1. tetragonal Ca4 F2 Sb3 Sr2 (I4/mmm), antimony-121 Mössbauer spectra: r²SCAN+rVV10 mean IS (vs. InSb) 1.79 mm/s
2. tetragonal Ca1 Mn1 Sb2 (P4/nmm), antimony-121 Mössbauer spectra: r²SCAN+rVV10 mean IS (vs. InSb) 0.00 mm/s